Computed values

compound	space group	method	crystallographic density Dx [g/cm^3]	E_compound − E_competing phases [meV per atom]	cohesion energy [eV/atom]	Fermi-level density of states [per eV per atom]
SnGaHgCs	No. 62	r²SCAN	5.72	89	1.99	0.32